When a Ti atom (in C8H20N2Ti; bonded to 2 N, and to 2 O of the surface) of the adsorbed product of the step O-H* + O-Ti(NEt2)3* → (O)2Ti(NEt2)2* + HNEt2 (earlier: Ti(NEt2)4 binds at O-H and loses NEt2 as HNEt2) on OH-terminated anatase TiO2(001) (4.7 terminal OH nm⁻²) (coverage 0.78 per nm²) is calculated with PBEsol ΔSCF on r2SCAN+rVV10 geometries (remark: not checked against measurements; the real surface's full reconstruction is left out; the product may have lower forms; less sure for a transition metal in a compound), the core-level Ti 2p3/2 binding-energy shift (relative to Ti bonded to 4 N in gaseous Ti(NEt2)4) is 1.45 eV.
We ran r2SCAN+rVV10 on the reaction Si-CH3 + H2S → Si-SH + CH4 of one molecule with one Si-CH3 bond in hydrogenated amorphous silicon carbide (SiC:H) with 42% H (modelled as Si40C44H60) (at one 1.86 Å bond picked as typical, with the attacked Si bonded to 4 C, and the leaving C to 3 H and 1 Si at angles of 107°, 113° and 114° to the bond) (remark: this method missed its lab check on reaction energies; the glass is a bond-switching model) and found that its ΔrG at 25 °C and gas partial pressures of 1 bar each, with the by-product released as a gas is -0.75 eV, its ΔrG at 400 °C and gas partial pressures of 1 bar each, with the by-product released as a gas is -0.69 eV and its ΔrG at 900 °C and gas partial pressures of 1 bar each, with the by-product released as a gas is -0.60 eV.
We ran r2SCAN+rVV10 on P21/c Hf0.5Zr0.5O2 co-doped with 6.25% Al on the cation sublattice and 3.12% F on the anion sublattice (stress-free, one quasi-random Hf15Zr15Al2O62F2 cell) and found that its effective coordination number (ECN) of O is 3.3, its mean bond length of oxygen atoms is 2.112 Å, its effective coordination number (ECN) of F is 2.9 and its mean bond length of fluorine atoms is 2.227 Å.
We ran r2SCAN on argon at the coincidence-lattice interface between the (111) face of Cu and the (0001) face of Ru (one solute atom per 0.72 nm², matched at 13:12 surface cells, rotated by 16.1°, Ru strained by -2.7% and -2.7%) (remark: not checked against measurements; an idealized interface, with no sites tried inside the Ru; the conductor would break within itself first) and found that its E_seg^FS (solute on the Ru fracture surface vs. substitutional in bulk Cu, negative if bound) is -6.03 eV.
We ran r2SCAN+rVV10 on the SrMoO3(001)/PbTiO3(001)/SrRuO3(001) stack, listed top to bottom, with both electrodes SrO-terminated and tetragonal P4mm PbTiO3, short-circuited (17 cation planes thick, ending in TiO2, cubic perovskite SrRuO3 and cubic perovskite SrMoO3 strained to fit the film, abrupt single-domain model, polarized away from the top interface, reached by spontaneous reversal from the opposite polarity, at the interface that the polarization points away from) (remark: not checked against measurements) and found that its areal density of contacts between titanium in the film and strontium in the electrode is 26.6 per nm², its shortest distance from a film titanium atom to an electrode strontium atom is 3.35 Å, its interatomic distance averaged over Ti(film)···Sr(electrode) contacts is 3.35 Å, its areal density of contacts between lead in the film and strontium in the electrode is 6.6 per nm², its shortest distance from a film lead atom to an electrode strontium atom is 4.05 Å and its interatomic distance averaged over Pb(film)···Sr(electrode) contacts is 4.05 Å.
When Mg on C's site next to S on C's site in C (Fd-3m) (charge 0, atom: S with 3 C at 1.74 Å and 1 Mg at 2.15 Å, part of the defect) is calculated with HSE06 ΔSCF on r2SCAN geometries (remark: such values missed their lab check, which had only other elements; one k-point can split like atoms by about 0.3 eV), the S 2p core-level binding energy shift relative to substitutional S on the C site in charge state +2 is -4.71 eV.
When oxygen outdiffusion at the ruthenium (10-11) surface (1.5 O atoms/nm², from its most stable site up to 2.15 Å deep to that on the surface) is calculated with BEEF-vdW on rescaled rev-vdW-DF2 geometries (remark: the same calculation in rev-vdW-DF2 missed its lab check), the overall activation energy (no ZPE) is 0.02 eV.
When C on Ga's site with added H near the interface of Al2O3 on cation-terminated In0.5Ga0.5As(001) (2.9 Å into the In0.5Ga0.5As from interface 1, the upper cation-terminated (001) face of In0.5Ga0.5As against Al2O3) is calculated with HSE06 (remark: one site in one model), the total spin magnetic moment (q = -2) is 0.00 Bohr magnetons.
When C_i diffusion in MoN (Pnma) (at rest C takes a site of N and pushes that atom out) is calculated with RPBE on rescaled r2SCAN geometries (remark: not checked against measurements; a lower path may have been missed; reaching this path from the most stable site may cost more), the diffusion barrier in the (100) plane without zero-point correction is 3.35 eV and the migration energy Em within the (100) plane including r2SCAN ZPE is 3.33 eV.
When a C atom (bonded to O and 2 C) of intact adsorbed hexafluoroacetylacetone (enol) on bare Al(111) surface (coverage 0.91 per nm²) is calculated with r2SCAN ΔSCF on r2SCAN+rVV10 geometries (remark: not checked against measurements), the core-level C 1s binding-energy shift (relative to C bonded to O and 2 C in gaseous Hhfac, 1.23, 1.43 and 1.54 Å from its heavy neighbours, after adding the adsorbate-free surface's work function) is -4.30 eV, the initial-state part of the C 1s shift (relative to C bonded to O and 2 C in gaseous Hhfac, 1.23, 1.43 and 1.54 Å from its heavy neighbours, after adding the adsorbate-free surface's work function) is -1.56 eV and the final-state (screening) part of the C 1s shift (relative to C bonded to O and 2 C in gaseous Hhfac, 1.23, 1.43 and 1.54 Å from its heavy neighbours, after adding the adsorbate-free surface's work function) is -2.74 eV.
When the reaction N-Al(NH2)(OiPr)* + NH3 → N-Al(NH2)2* + iPrOH (co-reactant's ligand exchange; following N-H* + AlMe2(OiPr) → N-AlMe(OiPr)* + CH4 and then N-AlMe(OiPr)* + NH3 → N-Al(NH2)(OiPr)* + CH4; the grafted Al is bonded to one N and two NH2 of the surface) on β-Si3N4(0001) with 6.0 NH2 and 6.0 NH per nm² (1.50 nm² cell) is calculated with HSE06-D3(BJ)//r2SCAN+rVV10 (remark: not checked against measurements; includes a rearrangement of the surface; other bonds change too), the E_ads before reaction (negative = bound) is -0.53 eV.
When a defect pair of a substitutional Al impurity and a substitutional Al impurity in diamond-cubic Ge (Fd-3m) (net spin 1 μB at charge -1 and 0 μB at charge -2) is calculated with HSE06 (remark: the pair isn't bound at some charges; from an extrapolated curve; such values missed their lab check), the relaxation energy in charge state -1, from the equilibrium geometry of charge state -2 is 0.13 eV and the SHR in charge state -1, from the geometry of charge state -2 is 7.5.
When Zr-site Ir in monoclinic ZrO2 (P21/c) (charge +3, spin 2, about C1 symmetry, nucleus: Ir with 6 O at 1.86 to 2.00 Å, part of the defect and with the most spin) is calculated with r2SCAN on HSE06 geometries, the atomic spin population (Voronoi partitioning) is 1.525 electrons.
We ran r2SCAN+rVV10 on a t-ZrO2 (101) slab in vacuum (P42/nmc, 6 cation layers) (indexed on a 3.6 × 3.6 × 5.2 Å cell, bare, doped with 1 Ce for Zr per 45 Å² cell, dopants in the middle layers) (remark: not checked against measurements) and found that its incorporation energy per Ce dopant from fluorite-structure CeO2, with monoclinic ZrO2 as by-product is 0.364 eV per Ce and its absolute change on doping in the vacuum-level difference between the two faces is 0.01 eV.
When the reaction Cu(CF2C(O)CHC(CF3)O)(cod)* → Cu(cod)* + CF2C(O)CHC(CF3)O* on Al/Cu-terminated η2-CuAl(001) (axes b < c < a) (cod: 1,5-cyclooctadiene) is calculated with rev-vdW-DF2 (remark: this method puts whole depositions too far uphill), the energy change of the surface reaction, each species adsorbed on its own is -0.77 eV.
When oxygen interstitial near the heterointerface of an amorphous HfO2 film on amorphous InGa3Zn2O8 (5.9 Å into the amorphous InGa3Zn2O8 from interface 1, bonded to 1 Ga + 1 O + 1 Zn at charge 0, bonded to 3 Ga at charge -2, Fermi level at the VBM of amorphous InGa3Zn2O8, against O2 molecules) is calculated with HISS (remark: one site in one model; not checked against measurements), the ΔHf (q = 0) is 1.17 eV.
We ran HSE06 on interstitial H near the HfO2/Ge(001) interface (0.5 Å into the Ge from interface 2, the lower (001) face of Ge against HfO2, bonded to 1 O at charge +1, bonded to 1 O at charge -1) (remark: one site in one model; one charge is only metastable; its depth differs with its charge; this method missed its lab check; includes rebonding) and found that its ΔQ (+1/0) is 9.7 amu^½ Å.
We ran r2SCAN on (001) cleavage through a layer of substitutional Se on Si sites in MoSi2 (I4/mmm) (C11b structure, 2.44 Se per nm² or 1 per 4 primitive cells of the plane, neutral cell, cut between atomic planes 1.33 Å apart, with Si outermost on both sides, with Se on the relaxed surface after cleaving) and found that its Bader charge on Se is -0.53 e, its d_min(Se-Mo) is 2.683 Å and its vertical position of Se with respect to the outermost host atom (positive outward) is 0.29 Å.
We ran rev-vdW-DF2 on the band of the bend of CH bonded to two C and Co (the 5th highest in wavenumber of 6 such; 2 modes per cell) at the reacting site after the step CoCp(CO)2 → Co(C5H5)(CO)* + CO* on pristine Mo(110) (1.1 nm² cell) (remark: not checked against measurements; the product may have lower forms) and found that its infrared band strength per cell for out-of-plane polarisation is 0.9 km/mol.
When an In atom (neighbours O at 2.05, 2.12, 2.14, 2.27 and 2.45 Å; H at 1.87 Å; nearest metal Zn at 3.25 Å; 1.87 Å from the defect) at an O vacancy holding two H (charge +2; as one H on metal and a hydroxyl; the missing O was bonded to 4 In; nearest metals In at 1.9 Å, In at 2.0 Å, In at 2.4 Å, In at 2.6 Å and In at 3.3 Å) in non-crystalline In-Zn oxide of metal composition In:Zn = 2:1 is calculated with r2SCAN (remark: not checked against measurements; a learned potential made the glass; includes a lasting rearrangement of the glass; without the cell's charged background, about 0.2 eV higher per unit of positive charge; with the core hole its sign may differ), the initial-state ΔBE(In 1s) vs. the In mean in the defect-free film is -0.18 eV and the defect-induced initial-state shift in the In 1s binding energy of the same atom is 0.48 eV.
When [Te(C6H6O7)(OH)2(H2O)] in aqueous solution (octahedral, singlet, ligand bound by 1 alcohol O and 2 carboxyl O, protonated at carboxyl O ×2; ligand, in any protonation state: citrate) is calculated with ωB97M-V/SMD//B3LYP-D4 with 12 explicit outer waters, the total outer-water charge (IAO) is 0.12 e.
We ran binary-encounter-Bethe (BEB) theory on G0W0 levels//ωB97X-D3(BJ) on gaseous Al(OSiH3) (name: (siloxo)aluminium) (remark: this method missed its lab check) and found that its peak total electron-impact ionisation cross-section is 9.22 Å².
We ran HSE06 ΔSCF on r2SCAN+rVV10 geometries on a C atom (bonded to H, N and 2 C; one of 4 alike) of intact adsorbed bis(N,N'-diisopropylacetamidinato)magnesium on SiO2(101) (α-cristobalite, single SiOH: 4.9 nm⁻²) (coverage 0.61 per nm²) (remark: not checked against measurements; at best metastable, as a reacted form is lower) and found that its core-level C 1s binding-energy shift (relative to C bonded to H, N and 2 C in gaseous Mg(iPr-amd)2) is 0.08 eV.
When the recoil ejection of F from the surface of fluorinated monoclinic HfO2(001), with 7.6 bridging F per nm², then modified (added HF: 0.9 per nm²) (kick along the outward normal to the F atom, which has 1 F-Hf bond to the surface and is outermost, 1.06 nm² cell at 0 K) is calculated with r2SCAN molecular dynamics (remark: not checked against measurements; the fragment may still share charge with the slab where its flight was stopped; from the kinematics of one elastic head-on hit from behind, so not a sputtering threshold), the He ion energy required to give the threshold recoil in a head-on elastic collision is 14.0 eV, the Ne ion energy required to give the threshold recoil in a head-on elastic collision is 8.03 eV, the Ar ion energy required to give the threshold recoil in a head-on elastic collision is 9.18 eV, the Kr ion energy required to give the threshold recoil in a head-on elastic collision is 13.3 eV, the Xe ion energy required to give the threshold recoil in a head-on elastic collision is 18.2 eV and the knock-on threshold (incident electron energy) is 65.3 keV.
When a Ga atom (neighbours O at 1.79, 1.83 and 1.88 Å; H at 1.65 Å; nearest metal Ga at 2.96 Å; 1.65 Å from the defect) at an O vacancy holding two H (charge +2; as one H on metal and a hydroxyl; the missing O was bonded to 2 Ga; nearest metals Ga at 1.8 Å, Ga at 2.0 Å, Ga at 2.7 Å, In at 3.3 Å and In at 3.5 Å) in non-crystalline In-Ga oxide of metal composition In:Ga = 1:2 is calculated with HSE06 ΔSCF on r2SCAN geometries (remark: not checked against measurements; a learned potential made the glass; without the cell's charged background, about 0.2 eV higher per unit of positive charge), the Ga 2p BE shift vs. mean Ga BE of the defect-free film is 0.58 eV.
When the band of the Al-O stretch of OH bonded to two Al (mixed with the bend of OH bonded to two Al; 3 modes per cell) at the reacting site after the step O-H* + MoCl5 → O-MoCl4* + HCl on hydroxylated α-Al2O3(0001) (15.3 bridging OH/nm²) (1.4 nm² cell) is calculated with PBEsol (remark: the product may have lower forms), the mean bond length ⟨r⟩ of the stretching bonds is 1.796 Å.
When the gas-phase dissociative ionization e⁻ + PH(NEtMe)2 → P(NEtMe)2⁺ + H + 2 e⁻ is calculated with ωB97M-V//ωB97X-D3(BJ) (remark: not checked against measurements), the thermochemical threshold at 0 K is 8.52 eV.
We ran PW6B95-D3(BJ)//ωB97X-D3(BJ) on gas-phase ligand exchange between HfI4 and In(CH3)3 to form Hf(CH3)I3 and In(CH3)2I (remark: not checked against measurements) and found that its H(TS) − ΣH(isolated starting reactants) at 298 K for step 1 of 2 on the singlet path is -25.1 kJ mol⁻¹.
We ran BEEF-vdW on rev-vdW-DF2 geometries on an ordered monolayer of the carboxylic acid C12H22O2 (R-COOH → RCOO* + H*, R = undec-10-enyl, H* on a surface anion) on bare rutile SnO2(110) (remark: this kind of calculation missed its lab check; sensitive to the slab's thickness; at one density or more, not every molecule is bonded to the surface; at one density or more, protons moved, so the layer isn't quite the equation's product) and found that its surface coverage that minimizes the energy per molecule (out of 2.33, 3.11 and 4.66) is 2.33 molecules/nm².
We ran r2SCAN+rVV10 with HSE06 band edges on Pb-site Ba in galena (PbS) (Fm-3m) (remark: this method missed its lab check) and found that its sole stable charge state is 0.00 e.
We ran HSE06 on a normal Si-Si bond close to the Si(001)/SiO2 interface in model 3 (1.6 Å into the Si from interface 1, total charge 0, reaction: Si-Si + H2S → Si-SH + H-Si) (remark: one path at one site in one model; an end point may not be fully relaxed; more than one step, with one saddle converged; not checked against measurements) and found that its transition-state energy relative to the isolated neutral site and gas-phase H2S is 3.16 eV.
When the cleavage of the Ge–Si bond by aqueous F⁻ in the GeH2(SiH3)-SiH3 cluster model of SiGe (no further explicit waters, etchant at 1 mol/L, direct path with no adduct) is calculated with ωB97M-V/SMD//B3LYP-D4 (remark: this method missed its lab check; no saddle was found, so a constrained structure stands in for it; with so few waters the separated reactants lie too high, so the etchant seems too reactive), the ΔG‡ relative to separated reactants (Ge-F forming, Ge-Si breaking, 25 °C) is 94.7 kJ mol⁻¹.